When hexagonal ordered W0.5Mo0.5Ru3 (P-6m2) (under biaxial strain of +1% in the (0001) plane) is calculated with PBEsol, the volume is 14.0 Å³ per atom. When rhombohedral PbSnSSe (R3m) (under biaxial strain of -2% in the (0001) plane) is calculated with PBEsol, the volume is 25.4 Å³ per atom. We ran SevenNet-l3i5 (machine-learned potential) on W3RuCN3 (P3m1) and found that its volume is 10.6 Å³ per atom. We ran SevenNet-0 (machine-learned potential) on monoclinic Hf4ZrW3C8 (Cm) (under biaxial strain of -1.2% in the (001) plane) and found that its volume is 11.7 Å³ per atom.